Calculated properties

| formula | symmetry | functional | remark | result |
|---|---|---|---|---|
| Bi2SnF8 | C2/m | r2SCAN meta-GGA | elastically unstable | elastic constant (C46) 6.4 GPa |
| LaCuMg2S4 | Cmcm | r2SCAN meta-GGA | - | hole mass (along a) 0.73 m_e; hole mass (along b) 1.3 m_e; hole mass (along c) 1.5 m_e |
| CrSb(SeO3)4 | P21/c | r2SCAN+U | - | electron density of states mass 1.2 m_e; effective density of conduction states at 300 K 3.3e+19 per cm³; distance to the next conduction band of its spin 0.44 eV; hole density of states mass 18 m_e; effective density of valence states at 300 K 1.8e+21 per cm³; distance to the next valence band of its spin 0.15 eV |
| C16H15CdClN2O2S | P-1 | r2SCAN+rVV10 | - | electrons per atom (filled shells, N 2p) 3.5; band centre from the valence band top (filled shells, N 2p) -5.12 eV; electrons per atom (filled shells, H 1s) 0.6; band centre from the valence band top (filled shells, H 1s) -5.98 eV; electrons per atom (filled shells, Cd 4d) 10; band centre from the valence band top (filled shells, Cd 4d) -7.56 eV |